r2SCAN+U gives the (100) face of manganochromite (MnCr$_{2}$O$_{4}$) (remark: may be polar) a specific surface energy of 1.99 J/m^2. RPBE gives a (10$\bar{1}$0)-oriented Hf$_{3}$SiN$_{2}$ surface [#194] (remark: on (10−10), next to Hf, N and Si, at a higher saddle than the lowest, with the bond at 2.41 Å) a transition-state energy E$_{TS}$ for dissociative adsorption of N$_{2}$ with the RPBE functional of 1.171 eV. r²SCAN predicts that ZrTi$_{3}$N [#221] has an incompressibility of 154 GPa. r2SCAN+rVV10, without spin-orbit coupling, averaged at 300 K, over all directions predicts that Sr2ScRuO6 [C2/m] has an average effective mass of holes of 2.68 m₀. HSE gives LiNiAsO$_{4}$ [#74] a total magnetic moment per atom of 0.00 Bohr magnetons per atom. r2SCAN+D4 gives a (11$\bar{2}$0)-oriented BiSe$_{2}$ surface [#166] (remark: perhaps lowered by a distortion) a specific surface energy of 0.20 J/m^2. r²SCAN predicts that HfTiTc [#74] has an elongation of the equilibrium crystal shape of 1, an equilibrium crystal shape (ECS) flatness of 1.02, a proportion of the equilibrium particle surface occupied by the dominant facet type of 31 %, a surface energy weighted by Wulff facet area fractions of 2.47 J/m^2, a formation energy ΔE$_{f}$ for a 5 nm crystallite of -0.047 eV per atom and a sphericity Ψ of the equilibrium particle shape of 0.97. r²SCAN gives the (001) surface of ScNiIn [Pmma] an adsorption energy E$_{ads}$ of H at the r2SCAN level of -0.33 eV, an energy of adsorption of CO (r²SCAN meta-GGA) of -1.58 eV and a ΔE(H*) − ΔE(CO*) computed with r2SCAN of 1.25 eV. r²SCAN predicts that a (100)-oriented Cs$_{2}$KAuGe$_{4}$ surface [#59] has a specific surface energy of 0.28 J/m^2. r2SCAN+rVV10 gives the (001) surface of Cs3Hg4 [Immm] an E$_{vac}$ − E$_{F}$ of 1.81 eV. r²SCAN predicts that PrCo2As2 [I4/mmm] has an incompressibility of 108 GPa. r²SCAN predicts that HfNbSi [#139] has a total magnetic moment per atom of 0.00 Bohr magnetons per atom. r²SCAN predicts that MnNi$_{3}$Ga [#65] has a crystallographic density D$_{x}$ of 8.64 g/cc, an E$_{hull}$ (compound itself excluded from the hull) of 22 meV/atom, a cohesive energy (E$_{coh}$) of 4.31 eV per atom and a DOS at the Fermi level of 0.39 per eV per atom. r²SCAN predicts that Y6SbS4 [C2/m] has a modulus of elasticity in shear of 45 GPa and an elastic modulus (E) of 114 GPa. r2SCAN+rVV10 predicts that Tl$_{5}$Al$_{3}$Se$_{8}$ [#111] has a modulus of elasticity in shear of 17 GPa and an elastic modulus (E) of 43 GPa. r²SCAN gives V$_\text{N}^{0}$ in Ba$_{3}$Ge$_{2}$N$_{2}$ [#11] a total magnetic moment difference (cell with one vacancy minus perfect cell) of 0.00 μB.